Relaxed structures from a DFT study of N on O's site next to Sn on In's site in InGaZnO4 (P2/m)

They can include metastable forms and reference structures, such as a clean host or a free molecule. Learned potentials proposed many of the starting structures, and made any amorphous part.

A periodic cell (Ga24In23NO95SnZn24, charge +1, net moment 1 μB), relaxed in HSE06:
168
Lattice="-6.6269 -7.6318 8.5523 -6.6422 7.5823 -8.6074 -3.3892 -9.5682 -8.6349" pbc="T T T"
O -9.977 -1.936 -14.922
Ga -8.365 -2.929 -14.729
O -13.345 -5.794 -12.844
O -6.698 -5.781 -12.778
O -8.359 -2.924 -12.793
O -10.006 -0.061 -12.79
O -10.004 -5.773 -12.681
O -11.653 -2.92 -12.688
O -8.306 2.82 -12.663
In -11.672 -4.831 -11.69
In -8.356 -4.824 -11.674
In -10.009 -1.97 -11.685
In -6.688 -1.961 -11.665
In -8.339 0.894 -11.671
O -11.713 -6.763 -10.707
O -6.716 -3.876 -10.665
O -8.365 -1.023 -10.675
O -8.361 -6.728 -10.556
O -10.012 -3.874 -10.563
Ga -15.001 -6.77 -8.657
Zn -11.686 -6.74 -8.716
Zn -5.041 -6.717 -8.671
Zn -6.691 -3.862 -8.681
Zn -8.337 -1.01 -8.7
Ga -13.387 -9.631 -8.57
Ga -6.731 -9.587 -8.615
Ga -8.377 -6.734 -8.611
Ga -10.023 -3.882 -8.625
Ga -5.024 -1.002 -8.593
Ga -6.674 1.849 -8.587
O -13.396 -7.734 -8.433
O -6.763 -7.706 -8.418
O -8.413 -4.85 -8.41
O -10.054 -1.999 -8.416
O -6.715 3.734 -8.415
O -9.981 -7.656 -8.323
O -11.622 -4.801 -8.314
O -4.98 -4.777 -8.296
O -6.631 -1.918 -8.285
O -8.283 0.927 -8.284
O -13.381 -9.628 -6.481
O -6.746 -9.606 -6.471
O -15.031 -6.772 -6.487
O -8.395 -6.747 -6.461
O -11.678 -1.027 -6.477
O -9.96 -9.548 -6.363
O -10.042 -3.886 -6.443
O -3.397 -3.871 -6.439
O -5.043 -1.011 -6.434
O -6.692 1.845 -6.447
O -8.34 4.698 -6.447
O -11.605 -6.686 -6.348
O -4.963 -6.674 -6.347
O -13.248 -3.829 -6.331
O -6.612 -3.82 -6.341
O -8.265 -0.967 -6.311
O -9.916 1.895 -6.318
O -4.918 4.745 -6.283
Ga -8.35 -10.521 -6.167
Ga -9.996 -7.667 -6.161
Ga -6.643 -1.938 -6.155
Ga -8.295 0.922 -6.166
Zn -11.668 -10.55 -6.089
Zn -5.043 -10.517 -6.062
Zn -13.321 -7.682 -6.089
Zn -6.685 -7.665 -6.077
Ga -3.356 -7.642 -6.12
Ga -11.638 -4.809 -6.15
Zn -8.331 -4.809 -6.078
Ga -4.999 -4.791 -6.141
Zn -9.98 -1.951 -6.107
Zn -3.338 -1.933 -6.051
Zn -4.985 0.924 -6.039
Zn -6.642 3.774 -6.028
O -8.351 -10.531 -4.224
O -10 -7.671 -4.216
O -11.645 -4.801 -4.193
O -5.012 -4.794 -4.197
O -13.193 -1.912 -4.193
O -6.657 -1.94 -4.204
O -8.294 0.925 -4.214
O -9.985 -13.392 -4.105
O -11.642 -10.534 -4.106
O -13.289 -7.672 -4.106
O -6.656 -7.645 -4.092
O -8.31 -4.779 -4.087
O -10.032 -1.896 -4.079
O -3.309 -1.915 -4.06
O -11.596 0.824 -4.076
O -4.959 0.942 -4.052
In -9.93 1.889 -3.15
In -11.665 -12.446 -3.1
In -8.35 -12.429 -3.104
In -9.999 -9.58 -3.106
In -6.686 -9.564 -3.098
In -11.645 -6.73 -3.093
In -8.332 -6.711 -3.101
In -5.017 -6.698 -3.079
In -13.302 -3.885 -3.09
In -9.976 -3.863 -3.083
In -6.66 -3.844 -3.08
In -3.349 -3.835 -3.07
Sn -11.641 -1.015 -3.078
In -8.281 -0.977 -3.144
In -4.986 -0.976 -3.061
In -1.686 -0.965 -3.043
In -6.626 1.884 -3.048
In -3.319 1.891 -3.033
O -11.683 -14.373 -2.109
O -6.71 -11.486 -2.098
O -8.356 -8.628 -2.1
O -10.003 -5.769 -2.089
O -3.37 -5.747 -2.071
O -11.664 -2.851 -2.097
O -5.021 -2.893 -2.072
O -6.676 -0.042 -2.076
O -8.328 -14.378 -2.013
O -9.995 -11.487 -1.984
O -11.647 -8.634 -1.981
O -5.019 -8.602 -1.961
O -13.297 -5.776 -1.98
O -6.671 -5.747 -1.967
O -8.336 -2.857 -1.987
O -1.665 -2.863 -1.946
N -10.084 -0.121 -1.922
O -3.319 -0.016 -1.93
Zn -6.682 -11.472 -0.116
Zn -8.327 -8.616 -0.122
Zn -9.969 -5.766 -0.099
Zn -3.344 -5.731 -0.095
Zn -11.63 -2.913 -0.071
Zn -4.999 -2.877 -0.083
Zn -6.654 -0.024 -0.083
Ga -10.005 -11.491 -0.04
Ga -5.024 -8.606 -0.029
Ga -6.677 -5.751 -0.028
Ga -8.33 -2.897 -0.024
Ga -1.681 -2.872 0.01
Zn -0.01 -0.01 -0.018
O -8.393 -12.473 0.146
O -9.955 -15.275 0.233
O -10.037 -9.606 0.167
O -11.688 -6.753 0.16
O -5.063 -6.72 0.184
O -6.722 -3.872 0.165
O -8.363 -1.024 0.196
O -1.724 -0.991 0.195
O -6.623 -9.534 0.29
O -8.263 -6.687 0.298
O -9.923 -3.825 0.264
O -3.283 -3.796 0.306
O -4.943 -0.939 0.303
O -11.609 -0.997 0.372
O -8.344 -2.919 2.147
O -6.684 -5.759 2.161
O -8.236 -8.575 2.283
O -9.888 -5.72 2.254
O -4.922 -2.835 2.257
Ga -6.625 -9.535 2.419
Ga -3.305 -3.799 2.448
Zn -8.322 -12.42 2.508
Ga -8.277 -6.691 2.455
Zn -4.983 -6.68 2.5
Ga -9.932 -3.843 2.471
Zn -6.636 -3.823 2.541
O -8.276 -6.7 4.412
In -6.631 -5.728 5.53
O -6.6 -7.7 6.508

A periodic cell (Ga24In23NO95SnZn24, charge +2, net moment 2 μB), relaxed in HSE06:
168
Lattice="-6.6269 -7.6318 8.5523 -6.6422 7.5823 -8.6074 -3.3892 -9.5682 -8.6349" pbc="T T T"
Zn -10.039 -1.985 -17.087
O -9.952 -1.945 -14.971
Ga -8.341 -2.926 -14.667
O -13.351 -5.805 -12.827
O -6.713 -5.768 -12.787
O -8.366 -2.916 -12.767
O -9.999 -0.081 -12.783
O -10.003 -5.769 -12.679
O -11.636 -2.918 -12.677
O -8.307 2.816 -12.653
In -11.676 -4.839 -11.684
In -8.335 0.893 -11.651
In -8.365 -4.828 -11.65
In -10.011 -1.973 -11.634
In -6.69 -1.951 -11.629
O -11.711 -6.76 -10.693
O -6.724 -3.873 -10.656
O -8.367 -6.733 -10.554
O -8.369 -1.017 -10.649
O -10.02 -3.881 -10.544
Zn -11.683 -6.733 -8.702
Zn -5.047 -6.711 -8.69
Zn -6.693 -3.861 -8.669
Zn -8.338 -1.003 -8.669
Ga -13.367 -9.622 -8.634
Ga -6.72 -9.588 -8.633
Ga -8.376 -6.738 -8.608
Ga -10.028 -3.887 -8.605
Ga -5.029 -0.999 -8.579
Ga -6.679 1.849 -8.575
Ga -8.319 4.707 -8.602
O -13.402 -7.748 -8.497
O -6.756 -7.711 -8.439
O -8.415 -4.854 -8.406
O -10.064 -1.998 -8.404
O -6.712 3.737 -8.419
O -9.981 -7.653 -8.315
O -11.638 -4.794 -8.296
O -4.98 -4.781 -8.3
O -6.632 -1.92 -8.284
O -8.287 0.936 -8.27
O -13.399 -9.632 -6.513
O -6.727 -9.611 -6.485
O -15.024 -6.782 -6.502
O -8.387 -6.76 -6.466
O -9.96 -9.557 -6.381
O -11.617 -6.695 -6.357
O -10.041 -3.896 -6.441
O -3.393 -3.887 -6.444
O -11.679 -1.029 -6.441
O -5.054 -1.008 -6.432
O -6.704 1.851 -6.423
O -8.344 4.703 -6.448
O -4.954 -6.684 -6.349
O -13.251 -3.819 -6.292
O -6.608 -3.822 -6.34
O -8.264 -0.964 -6.316
O -9.928 1.889 -6.296
O -4.921 4.78 -6.319
Ga -8.34 -10.519 -6.179
Ga -9.997 -7.671 -6.17
Zn -11.675 -10.537 -6.09
Zn -13.322 -7.693 -6.076
Zn -6.678 -7.672 -6.081
Ga -3.349 -7.629 -6.09
Ga -11.643 -4.812 -6.148
Zn -8.325 -4.819 -6.087
Ga -4.999 -4.797 -6.145
Zn -9.972 -1.958 -6.12
Ga -6.648 -1.94 -6.143
Zn -3.353 -1.946 -6.085
Ga -8.303 0.921 -6.131
Zn -5.05 -10.529 -6.028
Zn -4.991 0.926 -6.035
Zn -6.643 3.782 -6.023
O -8.346 -10.518 -4.236
O -10.003 -7.675 -4.226
O -11.643 -4.811 -4.191
O -5.011 -4.811 -4.199
O -6.666 -1.949 -4.194
O -8.328 0.906 -4.176
O -10 -13.335 -4.138
O -11.659 -10.51 -4.109
O -13.296 -7.677 -4.097
O -6.648 -7.655 -4.096
O -8.299 -4.8 -4.097
O -13.203 -1.88 -4.142
O -10.001 -1.918 -4.088
O -3.357 -1.948 -4.087
O -11.651 0.8 -4.025
O -4.963 0.937 -4.046
In -11.682 -12.417 -3.109
In -8.349 -12.407 -3.115
In -10.002 -9.575 -3.112
In -6.683 -9.565 -3.1
In -11.645 -6.736 -3.091
In -8.328 -6.725 -3.114
In -5.017 -6.706 -3.077
In -13.294 -3.891 -3.083
In -9.954 -3.9 -3.089
In -6.656 -3.857 -3.086
In -3.36 -3.854 -3.069
Sn -11.546 -1.063 -3.086
In -8.278 -0.997 -3.081
In -5.008 -0.985 -3.06
In -1.753 -1 -3.136
In -9.952 1.874 -3.075
In -6.639 1.88 -3.052
In -3.334 1.897 -3.03
O -11.69 -14.354 -2.132
O -6.71 -11.478 -2.098
O -8.355 -8.632 -2.103
O -9.993 -5.794 -2.086
O -3.375 -5.758 -2.065
O -11.619 -2.876 -2.105
O -5.021 -2.905 -2.068
O -6.67 -0.039 -2.061
O -8.371 -14.356 -2.027
O -9.999 -11.476 -1.988
O -11.642 -8.629 -1.969
O -13.293 -5.774 -1.971
O -6.672 -5.758 -1.964
O -8.325 -2.898 -1.978
O -1.656 -2.834 -1.96
O -10.013 -0.1 -1.998
O -3.304 -0.032 -1.951
O -5.028 -8.602 -1.947
Ga -8.362 -14.348 -0.059
Zn -6.687 -11.464 -0.12
Zn -8.332 -8.617 -0.136
Zn -9.969 -5.778 -0.101
Zn -3.346 -5.736 -0.085
Zn -11.621 -2.926 -0.073
Zn -4.989 -2.883 -0.082
Zn -6.643 -0.023 -0.069
Ga -10.005 -11.494 -0.044
Ga -5.029 -8.604 -0.018
Ga -6.676 -5.754 -0.036
Ga -8.332 -2.902 -0.022
O -8.388 -12.472 0.145
O -9.962 -15.268 0.213
O -10.034 -9.605 0.183
O -11.69 -6.747 0.178
O -5.069 -6.721 0.206
O -6.719 -3.879 0.189
O -11.583 -0.978 0.225
O -8.373 -1.017 0.152
O -1.699 -0.985 0.172
O -6.631 -9.528 0.315
O -8.256 -6.694 0.324
O -9.922 -3.842 0.28
O -3.27 -3.801 0.3
O -4.927 -0.941 0.295
O -8.353 -2.896 2.131
O -6.685 -5.755 2.206
O -8.243 -8.576 2.338
O -9.883 -5.72 2.284
O -4.908 -2.833 2.25
Ga -6.631 -9.529 2.419
Ga -8.275 -6.691 2.443
Zn -8.319 -12.423 2.514
Zn -4.99 -6.681 2.513
Ga -9.933 -3.837 2.462
Zn -6.637 -3.803 2.5
Ga -3.303 -3.805 2.468
O -8.256 -6.714 4.44
In -6.652 -5.64 5.459
N -6.487 -7.715 6.611

A periodic cell (Ga24In23NO95SnZn24, charge +3, net moment 1 μB), relaxed in HSE06:
168
Lattice="-6.6269 -7.6318 8.5523 -6.6422 7.5823 -8.6074 -3.3892 -9.5682 -8.6349" pbc="T T T"
O -9.948 -1.956 -14.954
O -13.331 -5.81 -12.819
O -6.717 -5.828 -12.82
O -8.377 -2.942 -12.806
O -10.015 -0.088 -12.802
O -10.01 -5.769 -12.718
O -11.671 -2.9 -12.687
O -8.307 2.831 -12.66
In -11.683 -4.834 -11.718
In -8.376 -4.832 -11.711
In -10.021 -1.984 -11.666
In -6.728 -1.982 -11.679
In -8.367 0.9 -11.647
O -11.691 -6.764 -10.723
O -6.725 -3.907 -10.694
O -8.388 -1.041 -10.659
O -8.398 -6.731 -10.578
O -10.037 -3.901 -10.556
Zn -11.706 -6.724 -8.793
Ga -13.334 -9.616 -8.652
Ga -8.329 -6.714 -8.679
Zn -5.049 -6.726 -8.664
Zn -6.706 -3.877 -8.71
Zn -8.352 -1.02 -8.681
Ga -6.721 -9.592 -8.623
Ga -15 -6.758 -8.62
Ga -10.03 -3.897 -8.624
Ga -5.035 -1 -8.621
Ga -6.683 1.859 -8.593
Ga -8.328 4.708 -8.56
O -6.765 -7.723 -8.46
O -13.364 -7.726 -8.357
O -8.423 -4.864 -8.403
O -10.087 -2.022 -8.414
O -6.71 3.738 -8.392
O -9.979 -7.668 -8.295
O -6.619 -1.942 -8.333
O -8.274 0.927 -8.304
O -11.622 -4.837 -8.213
O -5.015 -4.793 -8.241
O -13.355 -9.668 -6.463
O -8.276 -6.771 -6.466
O -15.077 -6.742 -6.484
O -3.414 -3.825 -6.467
O -11.71 -1.037 -6.476
O -5.038 -1.021 -6.491
O -6.68 1.826 -6.455
O -6.745 -9.586 -6.372
Ga -9.713 -7.882 -6.44
O -10.006 -3.885 -6.395
O -13.308 -3.743 -6.382
O -8.258 -0.969 -6.381
O -8.342 4.69 -6.432
O -9.88 -9.681 -6.29
O -4.982 -6.683 -6.288
O -6.654 -3.823 -6.287
O -9.911 1.873 -6.331
O -4.905 4.739 -6.333
Ga -14.97 -10.581 -6.201
Ga -5.019 -4.779 -6.156
Ga -6.651 -1.937 -6.177
Ga -8.292 0.911 -6.167
Zn -11.658 -10.58 -6.077
Ga -8.276 -10.609 -6.093
Zn -5.021 -10.525 -6.069
Zn -13.499 -7.774 -6.075
Ga -3.376 -7.659 -6.139
O -11.78 -6.57 -6.134
Ga -11.684 -4.608 -6.114
Zn -9.976 -1.926 -6.086
Zn -4.983 0.91 -6.064
Zn -6.631 3.767 -6.068
Zn -6.632 -7.674 -5.956
Zn -8.335 -4.851 -6.009
Zn -3.352 -1.911 -6.017
N -10.941 -7.13 -5.209
O -4.973 -4.767 -4.221
O -11.682 -4.695 -4.196
O -6.647 -1.902 -4.229
O -8.301 0.906 -4.221
O -9.989 -13.426 -4.111
O -11.628 -10.542 -4.085
O -8.371 -10.542 -4.135
O -13.395 -7.701 -4.11
O -9.945 -1.925 -4.094
O -3.278 -1.885 -4.064
O -11.624 0.923 -4.093
O -4.933 0.955 -4.089
O -8.269 -4.941 -3.967
O -6.78 -7.533 -3.933
In -6.606 -3.772 -3.156
In -11.693 -12.504 -3.147
In -8.333 -12.485 -3.083
In -6.695 -9.568 -3.079
In -11.764 -6.687 -3.129
In -4.947 -6.677 -3.121
In -13.321 -3.821 -3.073
In -9.983 -3.834 -3.109
In -3.327 -3.809 -3.061
In -11.622 -0.989 -3.083
In -8.307 -0.981 -3.091
In -4.971 -0.956 -3.096
In -9.947 1.849 -3.111
In -6.645 1.876 -3.134
In -1.671 -0.963 -2.956
In -3.34 1.888 -2.98
In -10.049 -9.764 -2.917
Sn -8.141 -6.57 -2.632
O -8.497 -8.536 -2.223
O -10.011 -5.876 -2.216
O -11.703 -14.367 -2.093
O -6.708 -11.481 -2.074
O -11.638 -8.596 -2.067
O -3.361 -5.729 -2.065
O -11.641 -2.903 -2.088
O -4.998 -2.856 -2.087
O -6.653 -0.025 -2.105
O -8.315 -14.362 -1.952
O -5.046 -8.575 -1.976
O -13.315 -5.754 -1.99
O -6.485 -5.62 -1.957
O -8.29 -2.912 -1.992
O -9.942 -0.025 -1.955
O -10.022 -11.614 -1.936
O -1.684 -2.86 -1.9
O -3.34 -0.021 -1.921
O -8.212 -6.63 -0.344
Zn -6.613 -0.109 -0.167
Zn -6.689 -11.455 -0.09
Zn -8.357 -8.6 -0.078
Zn -9.994 -5.763 -0.099
Zn -3.33 -5.731 -0.081
Zn -11.617 -2.899 -0.105
Zn -4.964 -2.873 -0.105
Zn -13.262 -0.057 -0.064
Ga -10.018 -11.522 0.014
O -10.049 -9.615 0.019
Ga -5.038 -8.603 -0.029
Ga -6.614 -5.715 0.042
Ga -8.304 -2.907 -0.037
O -11.687 -6.752 0.104
O -8.388 -12.464 0.186
O -6.657 -9.498 0.214
O -5.04 -6.721 0.209
O -9.899 -3.841 0.232
O -6.68 -3.844 0.216
O -8.33 -1.024 0.186
O -1.733 -0.986 0.242
O -9.966 -15.26 0.269
O -3.285 -3.801 0.325
O -11.539 -0.965 0.302
O -4.913 -0.946 0.337
O -8.29 -8.474 2.132
O -9.847 -5.76 2.135
O -6.785 -5.821 2.058
O -8.342 -2.934 2.146
O -4.899 -2.882 2.313
Ga -9.93 -3.858 2.429
Zn -8.344 -12.392 2.528
Ga -6.684 -9.466 2.467
Zn -4.991 -6.687 2.53
Zn -6.635 -3.844 2.538
Ga -3.285 -3.838 2.473
Ga -8.313 -6.678 2.655
O -6.689 -9.486 4.391
O -8.296 -6.688 4.487
In -6.608 -5.731 5.609
O -6.637 -7.653 6.56

A periodic cell (Ga24In23NO95SnZn24, charge +5, net moment 1 μB), relaxed in HSE06:
168
Lattice="-6.6269 -7.6318 8.5523 -6.6422 7.5823 -8.6074 -3.3892 -9.5682 -8.6349" pbc="T T T"
O -9.887 -1.988 -15.069
Ga -8.347 -2.925 -14.568
O -9.952 -0.097 -12.878
O -13.275 -5.86 -12.797
O -6.744 -5.738 -12.809
O -11.616 -2.893 -12.762
O -9.975 -5.734 -12.666
O -8.337 -2.914 -12.725
O -8.289 2.804 -12.622
In -11.614 -4.745 -11.707
In -9.994 -1.953 -11.719
In -8.348 0.859 -11.659
In -8.351 -4.805 -11.589
In -6.68 -1.939 -11.558
O -11.653 -6.675 -10.651
O -6.717 -3.862 -10.616
O -8.413 -1.02 -10.622
O -8.367 -6.699 -10.526
O -10.026 -3.792 -10.517
O -6.698 1.755 -10.47
Zn -5.056 -6.707 -8.733
Ga -13.311 -9.573 -8.562
Ga -6.753 -9.594 -8.579
Ga -14.994 -6.789 -8.584
Zn -11.645 -6.706 -8.616
Ga -8.386 -6.71 -8.577
Ga -10.048 -3.822 -8.568
Zn -6.704 -3.839 -8.634
Zn -8.382 -0.993 -8.645
Ga -5.029 -1.001 -8.564
Ga -8.32 4.687 -8.567
O -13.378 -7.702 -8.538
Ga -6.68 1.819 -8.525
O -6.765 -7.693 -8.394
O -8.45 -4.811 -8.384
O -6.725 3.704 -8.392
O -9.973 -7.667 -8.322
O -11.629 -4.766 -8.298
O -4.979 -4.778 -8.301
O -10.173 -1.903 -8.28
O -6.668 -1.881 -8.264
O -8.334 0.944 -8.215
O -13.447 -9.644 -6.573
O -6.738 -9.634 -6.504
O -15.002 -6.786 -6.545
O -8.42 -6.736 -6.473
O -3.344 -3.885 -6.5
O -9.976 -9.565 -6.384
O -11.626 -6.701 -6.381
O -13.323 -3.903 -6.414
O -10.087 -3.85 -6.416
O -6.612 -3.808 -6.359
O -5.041 -1.022 -6.434
O -6.712 1.841 -6.401
O -8.35 4.679 -6.448
O -4.923 4.833 -6.389
O -4.934 -6.684 -6.344
Ga -8.361 -10.55 -6.203
Ga -10.002 -7.687 -6.176
Zn -6.687 -7.663 -6.179
Ga -3.342 -7.67 -6.199
Ga -4.982 -4.786 -6.225
Ga -6.646 -1.926 -6.153
O -8.288 -0.948 -6.244
O -9.986 1.852 -6.186
Zn -11.672 -10.544 -6.07
Zn -5.018 -10.523 -6.13
Ga -11.668 -4.821 -6.13
Zn -8.341 -4.801 -6.105
Ga -8.321 0.934 -6.134
Zn -13.313 -7.698 -6.034
Zn -3.381 -1.963 -6.019
Zn -4.973 0.921 -6.045
Zn -6.635 3.781 -6.013
Zn -9.885 -2.01 -5.876
O -11.894 -1.021 -5.843
N -12.362 -0.947 -4.561
O -8.369 -10.539 -4.26
O -4.979 -4.754 -4.277
O -10.026 -7.688 -4.238
O -6.679 -7.654 -4.199
O -11.689 -4.829 -4.194
O -6.641 -1.922 -4.204
O -10.023 -13.32 -4.103
O -11.691 -10.493 -4.107
O -13.302 -7.696 -4.085
O -8.318 -4.778 -4.121
O -4.976 0.943 -4.061
O -8.359 1.027 -4.149
O -3.288 -1.92 -4.033
O -9.939 -1.92 -3.904
In -5.003 -6.686 -3.328
In -6.715 -9.564 -3.238
In -8.347 -6.729 -3.206
In -6.649 -3.835 -3.166
In -11.702 -12.406 -3.113
In -8.372 -12.424 -3.132
In -10.009 -9.579 -3.109
In -11.638 -6.754 -3.073
In -9.953 -3.906 -3.051
In -3.354 -3.837 -3.079
In -8.233 -1.007 -3.052
In -4.989 -0.982 -3.06
In -13.304 -4.017 -2.954
In -6.569 1.907 -3.04
In -3.376 1.915 -3.035
Sn -9.745 2.009 -2.991
In -1.77 -0.934 -2.879
In -11.448 -1.054 -2.465
O -8.292 -14.578 -2.3
O -11.724 -14.353 -2.157
O -6.702 -11.467 -2.171
O -8.324 -8.616 -2.131
O -5.037 -8.563 -2.127
O -9.967 -5.82 -2.077
O -6.629 -5.775 -2.114
O -3.425 -5.791 -2.131
O -5.025 -2.924 -2.072
O -6.655 -0.011 -2.074
O -9.825 0.198 -2.059
O -10.006 -11.475 -2.019
O -11.641 -8.626 -1.955
O -11.684 -3.064 -2.05
O -8.257 -2.932 -1.926
O -1.633 -2.87 -1.94
O -3.4 0.004 -1.873
Ga -5.019 -8.599 -0.317
Ga -6.683 -5.75 -0.289
Zn -6.681 -11.539 -0.212
Zn -8.388 -8.549 -0.176
Zn -3.318 -5.734 -0.205
O -11.493 -0.958 -0.237
O -8.395 -12.526 -0.056
Ga -10.003 -11.492 -0.086
Zn -9.95 -5.774 -0.079
Zn -4.991 -2.916 -0.094
Zn -6.634 -0.032 -0.077
Zn -11.622 -2.965 0
Ga -8.3 -2.92 0.01
O -10.038 -9.61 0.124
O -8.362 -1.018 0.127
O -1.707 -1 0.145
O -9.957 -15.261 0.191
O -5.119 -6.776 0.222
O -11.676 -6.749 0.208
O -6.549 -9.496 0.256
O -6.682 -3.982 0.276
O -3.278 -3.853 0.32
O -9.898 -3.844 0.301
O -4.955 -0.995 0.333
O -8.153 -6.63 0.369
Ga -6.85 -9.668 2.117
O -8.329 -8.582 2.147
O -8.323 -2.897 2.12
Zn -5.022 -6.584 2.196
O -9.876 -5.711 2.248
O -4.903 -2.879 2.304
Ga -9.923 -3.826 2.447
Ga -8.301 -6.71 2.5
Zn -6.636 -3.847 2.533
Ga -3.303 -3.825 2.451
Zn -8.358 -12.471 2.581
O -6.648 -5.851 2.778
O -6.684 -9.417 4.167
O -8.451 -6.79 4.443
In -6.788 -5.705 5.339
O -6.622 -7.58 6.39
Zn -6.634 -7.618 8.479

A periodic cell (Ga24In23NO95SnZn24, charge +2, net moment 2 μB), relaxed in HSE06:
168
Lattice="-6.6269 -7.6318 8.5523 -6.6422 7.5823 -8.6074 -3.3892 -9.5682 -8.6349" pbc="T T T"
O -9.949 -1.949 -14.937
Ga -8.345 -2.936 -14.744
O -13.329 -5.812 -12.822
O -6.708 -5.772 -12.803
O -8.357 -2.93 -12.797
O -10.019 -0.076 -12.789
O -9.993 -5.771 -12.707
O -11.645 -2.924 -12.687
O -8.321 2.825 -12.65
In -11.667 -4.846 -11.714
In -8.36 -4.823 -11.694
In -10.004 -1.981 -11.674
In -6.7 -1.962 -11.662
In -8.373 0.902 -11.64
O -11.683 -6.767 -10.712
O -6.714 -3.882 -10.675
O -8.378 -1.033 -10.658
O -8.371 -6.735 -10.582
O -10.021 -3.898 -10.55
Zn -11.702 -6.723 -8.775
Ga -8.316 -6.719 -8.688
Zn -5.033 -6.728 -8.694
Zn -6.689 -3.858 -8.691
Zn -8.346 -1.012 -8.681
Ga -13.334 -9.613 -8.648
Ga -10.033 -3.885 -8.619
Ga -5.029 -0.986 -8.601
Ga -6.686 1.862 -8.593
O -13.369 -7.725 -8.369
O -6.751 -7.734 -8.445
O -8.418 -4.862 -8.397
O -10.075 -2.006 -8.413
O -6.715 3.742 -8.4
O -9.969 -7.66 -8.283
O -5.004 -4.799 -8.269
O -6.619 -1.92 -8.333
O -8.282 0.933 -8.307
O -11.625 -4.83 -8.232
O -13.352 -9.663 -6.459
O -8.256 -6.762 -6.469
O -15.078 -6.746 -6.482
O -11.702 -1.018 -6.474
O -5.045 -1.008 -6.472
O -6.694 1.837 -6.451
O -6.732 -9.625 -6.425
Ga -9.696 -7.869 -6.414
O -10.029 -3.863 -6.434
O -13.316 -3.755 -6.37
O -3.428 -3.845 -6.443
O -8.253 -0.962 -6.364
O -8.341 4.685 -6.431
O -9.863 -9.677 -6.311
O -4.962 -6.673 -6.322
O -6.629 -3.807 -6.334
O -9.914 1.873 -6.347
O -4.916 4.759 -6.326
O -11.833 -6.547 -6.177
Ga -6.646 -1.928 -6.151
Ga -8.294 0.916 -6.159
Zn -11.648 -10.569 -6.06
Ga -8.266 -10.609 -6.087
Zn -5.011 -10.535 -6.071
Zn -13.509 -7.775 -6.058
Zn -6.596 -7.707 -6.057
Ga -3.375 -7.655 -6.124
Zn -8.334 -4.812 -6.093
Ga -5.024 -4.789 -6.136
Ga -11.692 -4.6 -6.113
Zn -9.977 -1.912 -6.079
Zn -4.991 0.927 -6.056
Zn -6.632 3.772 -6.06
Zn -3.36 -1.919 -6.019
N -10.983 -7.096 -5.261
O -5.03 -4.801 -4.187
O -11.677 -4.687 -4.195
O -13.305 -1.923 -4.21
O -6.655 -1.927 -4.209
O -8.304 0.915 -4.214
O -9.983 -13.387 -4.096
O -11.597 -10.507 -4.071
O -8.34 -10.538 -4.14
O -13.379 -7.687 -4.095
O -6.668 -7.639 -4.053
O -8.303 -4.832 -4.083
O -9.956 -1.914 -4.091
O -3.316 -1.911 -4.056
O -11.602 0.922 -4.078
O -4.957 0.939 -4.076
In -11.676 -12.468 -3.119
In -8.329 -12.476 -3.069
In -6.658 -9.592 -3.056
In -11.724 -6.673 -3.122
Sn -8.286 -6.691 -3.08
In -4.993 -6.7 -3.068
In -13.326 -3.822 -3.066
In -9.99 -3.816 -3.086
In -6.656 -3.817 -3.097
In -3.35 -3.822 -3.058
In -11.627 -0.985 -3.072
In -8.308 -0.979 -3.095
In -4.986 -0.974 -3.074
In -9.947 1.854 -3.089
In -6.636 1.874 -3.117
In -3.318 1.885 -3.067
In -1.678 -0.949 -3.038
In -9.99 -9.696 -2.916
O -9.984 -5.817 -2.161
O -11.704 -14.372 -2.121
O -6.689 -11.507 -2.066
O -8.367 -8.574 -2.099
O -3.393 -5.735 -2.056
O -11.652 -2.893 -2.073
O -5.029 -2.896 -2.075
O -6.663 -0.028 -2.092
O -8.327 -14.36 -1.961
O -11.612 -8.575 -2.045
O -5.019 -8.603 -1.965
O -13.312 -5.754 -1.992
O -6.764 -5.793 -1.989
O -8.308 -2.893 -1.981
O -3.328 -0.014 -1.95
O -10.002 -11.565 -1.936
O -1.697 -2.851 -1.92
O -9.94 -0.026 -1.947
Zn -6.693 -11.459 -0.084
Zn -8.343 -8.603 -0.057
Zn -9.991 -5.751 -0.116
Zn -3.352 -5.734 -0.066
Zn -11.621 -2.892 -0.092
Zn -4.981 -2.893 -0.087
Zn -6.614 -0.102 -0.15
Ga -8.363 -14.343 -0.024
Ga -10.021 -11.513 0.014
Ga -5.036 -8.6 -0.019
Ga -6.692 -5.756 0.015
Ga -8.311 -2.904 -0.024
Ga -1.686 -2.873 0.023
Ga -3.324 -0.04 -0.018
O -10.056 -9.615 0.07
O -11.694 -6.739 0.121
O -5.081 -6.715 0.147
O -8.395 -12.466 0.189
O -6.703 -3.879 0.154
O -8.332 -1.019 0.197
O -1.717 -0.991 0.227
O -9.961 -15.27 0.261
O -6.636 -9.514 0.254
O -8.296 -6.664 0.265
O -9.908 -3.824 0.255
O -3.282 -3.8 0.32
O -11.546 -0.952 0.301
O -4.912 -0.956 0.291
O -6.701 -5.767 2.128
O -8.33 -2.922 2.145
O -8.29 -8.544 2.216
O -9.912 -5.706 2.234
O -4.9 -2.88 2.291
Ga -9.934 -3.833 2.443
Zn -8.35 -12.398 2.535
Ga -6.674 -9.473 2.468
Ga -8.309 -6.667 2.456
Ga -3.285 -3.837 2.471
Zn -4.993 -6.673 2.551
Zn -6.632 -3.839 2.558
O -8.293 -6.684 4.384
In -6.629 -5.734 5.539
O -6.66 -7.642 6.528
Zn -6.622 -7.635 8.509
